Calculations on a surface W atom (bonded to 10 W, and to O and C of the adsorbate; level with the adsorbate-free surface's top heavy atom; one of 3 alike) beside the adsorbed product of the step Mo(CO)6 → Mo(CO)5* + CO* on bare W(110) (coverage 0.88 per nm²) with r2SCAN on r2SCAN+rVV10 geometries (remark: the product may have lower forms) yield an initial-state Bader charge of W (no core hole) of 0.40 e, a Bader charge on W in the core-hole state, including the charge of the hole of -0.17 e and a spread of the W 4f7/2 initial-state shifts across like atoms (highest minus lowest) of 0.16 eV.